Computed values

Zn$_{2}$Sn$_{2}$Sb$_{3}$P (C2, monoclinic) by r2SCAN+rVV10 and r2SCAN => wavenumber ν̃ of the most intense IR line 307 cm-1, integrated intensity of the strongest infrared absorption band 327 km/mol, IR intensity summed over all modes 1319 km/mol, largest ω$_{LO}$ among the polar modes 328 cm-1
KNaPrTaO$_{5}$ (P4/nmm, tetragonal) by r2SCAN => gravimetric heat capacity at constant volume (298 K) 0.392 kJ/(kg K)
InGaF6 (R-3), electrons by HSE06 + SOC => absolute Seebeck coefficient S(T = 900 K) at doping level N = 1e+18 cm⁻³ -549 μV/K, absolute Seebeck coefficient S(T = 900 K) at doping level N = 1e+19 cm⁻³ -352 μV/K, absolute Seebeck coefficient S(T = 900 K) at doping level N = 1e+20 cm⁻³ -168 μV/K
rubidium zirconium phosphate (R$\bar{3}$c, rhombohedral) by r2SCAN => upper limit of the phonon spectrum 1220 cm-1, average phonon frequency 470 cm-1, Debye temperature from the mean phonon frequency 901 K, maximum phonon gap width Δω$_{max}$ 352 cm-1, ZPVE 87.3 meV atom⁻¹, gravimetric heat capacity at constant volume (298 K) 0.543 kJ/(kg K)
MnN$_{2}$S$_{2}$ (P$\bar{1}$, triclinic) by r2SCAN+rVV10 (remark: without LO-TO splitting) => highest-frequency Γ mode without LO–TO splitting 2402 cm-1
KHC$_{4}$O$_{4}$Cl$_{2}$ (P1, triclinic) by r2SCAN (remark: signs depend on the cell's orientation) => piezoelectric modulus d$_{11}$ -0.4 pC/N, piezoelectric modulus d$_{12}$ -0.8 pC/N, piezoelectric modulus d$_{13}$ 0.8 pC/N, piezoelectric modulus d$_{14}$ -1.6 pC/N, piezoelectric modulus d$_{15}$ -7.8 pC/N, piezoelectric modulus d$_{16}$ -1.2 pC/N
NbW$_{6}$Mo (P4/mmm, tetragonal) by r2SCAN => plasma frequency ω$_{p}$ 6.4 eV, RMS Fermi speed 0.85 ×10⁶ m/s, D(E$_{F}$) including both spins 0.35 per eV per atom, electron–phonon coupling constant λ 0.21, transport EPC parameter 0.23, phonon energy ħω where cumulative λ$_{tr}$(ω) reaches λ$_{tr}$/2 21 meV
calcium orthostannate (Imma, orthorhombic), at 600 kelvin by r2SCAN => a-axis lattice thermal conductivity of a single 100 nm grain 5.2 W m-1 K-1, single-grain lattice thermal conductivity κ$_{l}$ (b axis, 100 nm grain) 3.8 W m-1 K-1, intragrain lattice thermal conductivity along c for a grain size of 100 nm 4.0 W m-1 K-1